First-principles data

We ran DFT (r2SCAN) on a neutral vacancy on the Ca sublattice (V_Ca) in cubic Ca6 Ge1 O8 (Fm-3m) (supercell size: 30 atoms) and found that its total magnetization of the cell is 2 Bohr magnetons and its largest on-site spin moment is 0.377 Bohr magnetons.
When the (100) surface of tetragonal B1 Co1 La1 N1 (P4/nmm) (film thickness 16.6 Å) is calculated with BLYP, the calculated Eg is 0.0 eV.
We ran hybrid DFT (HSE06) on Ga replacing Zn (Ga_Zn) (9-fold site) in monoclinic Al7 Y3 Zn4 (C2/m) (1 of 12 replaced) and found that its average DOS within approximately ±0.4 eV of the Fermi level is 0.295 states/eV per atom.
When orthorhombic Cu1 In1 S3 Sr1 (Cmcm) is calculated with DFT (PBEsol), the lattice constant a is 3.855 Å, the unit cell dimension b is 12.49 Å and the unit cell dimension c is 10.04 Å.
When the (010) surface of orthorhombic Ag1 Ca1 Sb1 (Pnma) (film thickness 4.6 Å) is calculated with DFT (PBEsol), the IP is 4.0 eV.
When the (100) surface of tetragonal Ga1 Ge1 Pt2 Sr1 (P4/nmm) (film thickness 4.3 Å) is calculated with DFT (r2SCAN), the calculated Eg is 0.0 eV.
We ran PET-OMat-S (machine-learned potential) on hexagonal Ag3 Au3 Ca1 La2 (P-62m) and found that its bulk elastic modulus is 56 GPa.
We ran DFT (r2SCAN) on Se replacing Ge (Se_Ge) in orthorhombic CuGeO3 (12.5% Se doping) (remark: not the ground state) and found that its total magnetization of the cell is 8 Bohr magnetons and its largest on-site spin moment is 0.716 Bohr magnetons.